Crystal, Space group, Functional, Remark, Result
FeN6Sc5, P-3m1, DFT-PBE, doubtful, V/N 10.8 Å³/atom
cubic perovskite cesium manganese fluoride, -, PBEsol0, not the ground state, magnetic moment 1.00 μ_B/atom
ordered Ba0.5Sr0.5TiO3, I4mm, DFT (LDA), doubtful, harmonic average of the effective mass of holes over crystal directions 1.088 mₑ
ordered Si0.75Ge0.25O2, C2, DFT-PBEsol, without LO-TO splitting, maximum zone-center phonon frequency (no LO-TO splitting) 1163 1/cm